- ReSi (P213), (221) surface: PBEsol surface energy per unit area 2.76 J m⁻²
- Sn2Ni4Sm (No. 140): RPBE (remark: +1.56 eV on another face) C adsorption energy (RPBE) 2.01 eV
- ordered ZnTe0.25Se0.75 (No. 160): r²SCAN+rVV10 calculated min. direct gap 1.01 eV
- V3SnO9 (No. 9): r²SCAN+U ρ_calc 3.28 g cm⁻³, energy relative to the most stable decomposition products 38 meV/atom
- ScHf3Zr2 (P-62m), (30-31) surface: r²SCAN vacuum work function 3.32 eV
- laitakarite (Bi4Se3) (No. 166): r²SCAN+rVV10 G-modulus 20 GPa, Young's modulus (Y) 51 GPa
- ordered Ge0.1875Si0.8125 (No. 1), Hg substituting for Ge: the study of a defect (r²SCAN, against HSE06's band edges) defect formation energy at mid-gap under the most favorable growth conditions 2.26 eV
- cubic double perovskite OsCaBa2O6, double counting: following, kelvin: 600: r²SCAN+DMFT at 600 K, paramagnetic DMFT-calculated electronic gap of the paramagnet 0.0 eV
- Zr3YN4 (No. 221), Al interstitial defect: r²SCAN (remark: with one N atom pushed out of its site, with the framework broken) binding energy of a single interstitial Al atom -6.73 eV
- WNbSe4 (No. 6): r²SCAN+rVV10 ΔEf -0.80 eV/atom
- Be2Ge2AsP3 (No. 5): HSE06 calculated min. direct gap 1.79 eV
- InSbSe (P21/m): HSE06 calculated electronic band gap 1.10 eV